| Formula | System | Theory | Remark | Mean electronic dielectric constant |
|---|---|---|---|---|
| layer-doped t-ZrO<sub>2</sub> (P42/nmc, La cation fraction 6.25%, adjacent cation planes parallel to the polar phase's ac plane filled in succession, charge compensated by vacancies on 1.56% of the O sublattice) | unstrained Zr<sub>30</sub>La<sub>2</sub>O<sub>63</sub> supercell | DFT (PBEsol) | not checked against measurements; the tetragonal cell is distorted, and is tetragonal only on average | 5.52 |
| tetragonal (P42/nmc) Hf0.5Zr0.5O2 with Ge on 6.25% of the cation sites | clamped to the polar phase's (111) plane at +3% biaxial strain, in its own lowest orientation, one quasi-random Hf15Zr15Ge2O64 cell | DFT (PBEsol) | not checked against measurements; the tetragonal cell is distorted, and is tetragonal only on average | 5.23 |
| (In, Ta) co-doped monoclinic Hf<sub>0.5</sub>Zr<sub>0.5</sub>O<sub>2</sub> (P21/c) with 3.12% In and 3.12% Ta on the cation sites | stress-free, Hf<sub>15</sub>Zr<sub>15</sub>InTaO<sub>64</sub> SQS supercell, one configuration | DFT (PBEsol) | not checked against measurements | 5.15 |
| Bi-doped tetragonal (P42/nmc) ZrO<sub>2</sub> with Bi on 6.25% of cation sites and compensating vacancies on 1.56% of O sites | stress-free, Zr<sub>30</sub>Bi<sub>2</sub>O<sub>63</sub> SQS supercell, one configuration | DFT (PBEsol) | not checked against measurements | 5.70 |
| Tb-doped m-HfO<sub>2</sub> (P21/c), 12.5 cat% Tb, with 3.12% compensating O vacancies | stress-free, Hf<sub>28</sub>Tb<sub>4</sub>O<sub>62</sub> SQS supercell, one configuration | r²SCAN+rVV10 | not checked against measurements | 4.48 |
| Hf<sub>0.5</sub>Zr<sub>0.5</sub>O<sub>2</sub> with the tetragonal P42/nmc structure | 0% biaxial strain relative to the polar phase's (001) plane, lowest-energy orientation for this phase, one Hf<sub>16</sub>Zr<sub>16</sub>O<sub>64</sub> SQS cell | r2SCAN meta-GGA | not checked against measurements | 4.89 |
| P42/nmc tetragonal HfO<sub>2</sub> containing 6.25% cerium on the metal sites | -3% biaxial strain relative to the polar phase's (111) plane, lowest-energy orientation for this phase, one Hf<sub>30</sub>Ce<sub>2</sub>O<sub>64</sub> SQS cell | r2SCAN meta-GGA | not checked against measurements; the tetragonal cell is distorted, and is tetragonal only on average | 4.73 |
| polar orthorhombic (Pca21) Hf0.5Zr0.5O2 with S on 6.25% of the anion sites | stress-free, Hf<sub>16</sub>Zr<sub>16</sub>O<sub>60</sub>S<sub>4</sub> SQS supercell, one configuration | DFT-LDA | not checked against measurements | 5.84 |
| polar orthorhombic (Pca21) Hf0.25Zr0.75O2 with Y on 12.5% of the cation sites and compensating vacancies on 3.12% of the O sites | stress-free, one quasi-random Zr21Hf7Y4O62 cell | r2SCAN meta-GGA | not checked against measurements; a more distorted form of the stress-free polar phase is lower | 4.78 |
| Y-doped tetragonal (P42/nmc) Hf<sub>0.5</sub>Zr<sub>0.5</sub>O<sub>2</sub> with Y on 6.25% of cation sites and compensating vacancies on 1.56% of O sites | -1% biaxial strain relative to the polar phase's (111) plane, lowest-energy orientation for this phase, one Hf<sub>15</sub>Zr<sub>15</sub>Y<sub>2</sub>O<sub>63</sub> SQS cell | r2SCAN meta-GGA | not checked against measurements; the tetragonal cell is distorted, and is tetragonal only on average | 4.82 |
| La-doped tetragonal (P42/nmc) Hf<sub>0.5</sub>Zr<sub>0.5</sub>O<sub>2</sub> with La on 12.5% of cation sites and compensating vacancies on 3.12% of O sites | 0% biaxial strain relative to the polar phase's (001) plane, lowest-energy orientation for this phase, one Hf<sub>14</sub>Zr<sub>14</sub>La<sub>4</sub>O<sub>62</sub> SQS cell | DFT-LDA | not checked against measurements; the tetragonal cell is distorted, and is tetragonal only on average | 5.28 |
| Lu/Ta co-doped tetragonal Hf<sub>0.5</sub>Zr<sub>0.5</sub>O<sub>2</sub> (P42/nmc) with 3.12% Lu and 3.12% Ta on the cation sites | stress-free, Hf<sub>15</sub>Zr<sub>15</sub>LuTaO<sub>64</sub> SQS supercell, one configuration | DFT-LDA | not checked against measurements | 5.41 |